Calculated properties

compound  space group  case  method  remark  result  expt.
bare ruthenium(0001)  -  reaction Hf(OtBu)4 → C16H35HfO4* + H* (by C-H scission; Hf(OtBu)4 = tetrakis(tert-butoxo)hafnium) at a full inhibitor layer of acetic acid (bound by AcOH → C2H3O2* + ½ H2; 7.6 per nm²), lateral cell area: 1.57 nm²  optB88-vdW//r2SCAN+rVV10  not checked against measurements; from a constrained structure, not a true saddle; the inhibitors move aside, over an unknown barrier  ETS − E(separated reactants) 4.00 eV; energy barrier with respect to the adsorbed state 5.02 eV; ΔETS = ETS(with inhibitor) − ETS(without inhibitor), best site on each surface 5.72 eV  -
antipolar orthorhombic (Pbca) HfO2 with Sn on 12.5% of the cation sites  -  stress-free, one quasi-random Hf28Sn4O64 cell  r²SCAN  not checked against measurements  shortest axis of the pseudocubic unit cell 5.006 Å; intermediate pseudocubic lattice constant 5.062 Å; longest pseudocubic lattice parameter 5.224 Å  -
gas-phase reaction Rh(Me-amd)(cod) → Rh(cod) + Me-amd  -  Me-amd: N,N'-dimethylacetamidinato, cod: 1,5-cyclooctadiene  PBE0-D3(BJ)  not checked against measurements  bond dissociation enthalpy at 298 K 362.4 kJ mol⁻¹; ΔS(298 K, 1 bar) for the reaction 204 J/(mol K)  -
amorphous In-Ga oxide (In:Ga = 3:1)  -  In atom (bonded to 4 O at 2.01 to 2.18 Å), defect-free, quenched sample 2  r2SCAN with semicore states  such values missed their lab check, which had only other elements; a learned potential made the glass  quadrupole coupling constant C_Q of ¹¹⁵In -338 MHz  -
AlN(10-10) with one NH2 on each surface Al atom and one H on each surface N atom  -  surface N atom (bonded to 2 H and Al; accepting 2 H bonds from N, donating an H bond to N; level with the surface's top heavy atom; one of 6 alike)  r2SCAN+rVV10  -  bond distance R(N–H) 1.01 Å; bond distance R(N–Al) 1.83 Å; smallest hydrogen–acceptor separation in hydrogen bonds donated to this atom by nitrogen 2.23 Å; donated H-bond length (H···N) 2.24 Å  -
Gd-doped polar orthorhombic HfO2 (Pca2₁) with Gd on 12.5% of cation sites and charge-compensating vacancies on 3.12% of O sites  -  (001)-oriented film, ε = +2% (biaxial), one Hf28Gd4O62 special quasirandom structure, monodomain, x1 along the long cell axis, x3 along P referenced to fluorite  r2SCAN+rVV10  -  frozen-ion piezoelectric stress coefficient e33 0.46 C/m²; piezoelectric tensor component e33, internal-displacement contribution -2.72 C/m²; clamped-ion C33 406 GPa  -
bond scission of adsorbed CH2CHC that gives CHCHC* and H* on molybdenum (110)  -  -  optB88-vdW//rev-vdW-DF2  not checked against measurements  surface reaction energy ΔE, each adsorbate in its own cell -0.41 eV  -
amorphous Si3N4 surface with 4.3 NH2 nm⁻² and 4.3 NH nm⁻²  -  reaction C5H9O2* + H* → C4H10 + CO2* at a full inhibitor layer of pivalic acid (bound by tBuCOOH + NH2* → C5H9O2* + NH3; 3.4 per nm²), lateral cell area: 1.16 nm²  HSE06-D3(BJ)//r2SCAN+rVV10  r2SCAN+rVV10 missed its lab check on layers' densities and losses; a higher saddle may lie on the way; an unconfirmed saddle; its edge-sharing tetrahedra may be unusually reactive; one patch of a glass that a learned potential made; the product isn't quite the equation's; the saddle may be that of another motion; the slab has a lower form  kinetic barrier 4.38 eV  -
Si(100)-(2×1), with one H on each dimer atom  -  reaction Si-H* + SiMe3(OEt) → Si-SiMe3* + EtOH (ligand exchange on a hydrogen-ended surface), 1.18 nm² cell  HSE06-D3(BJ)//r2SCAN+rVV10  not checked against measurements  E_ads before reaction (negative = bound) -0.51 eV; overall reaction energy, from separated reactants to separated products 0.39 eV; energy of reaction from isolated reactants to adsorbed products, before any product desorbs 0.06 eV; desorption energy of the gaseous product 0.33 eV  -
tetragonal diplatinum silicide(301)  No. 139  outer planes as cut: Pt/Si/Pt/Pt at depths of 0.0/0.3/0.6/1.3 Å, axes: 4.0 × 4.0 × 6.0 Å  rev-vdW-DF2  not checked against measurements  WF 5.31 eV  Pt2Si (I4/mmm): work function = 5.6 eV
OH⁻-induced Si–Si cleavage of SiH(OH)2-SiH3 in water (cluster model for Si)  -  extra explicit waters: 3, etchant: 1 M, mechanism: associative  ωB97M-V/SMD//B3LYP-D4  this method missed its lab check  Eel(product complex) − Eel(separated reactants) -189.7 kJ mol⁻¹  -
hydroxylated monoclinic ZrO2(-111), with 4.5 bridging OH per nm²  -  tetrakis(dimethylamido)hafnium adsorbed on a full inhibitor layer of ethanol (bound by EtOH + OH* → C2H5O* + H2O; 4.5 per nm²), 1.33 nm² cell  transition-state theory on r2SCAN+rVV10  not checked against measurements; with estimated vibrations  log10 of the rate coefficient for molecular desorption in s⁻¹ at 150 °C 12.6  -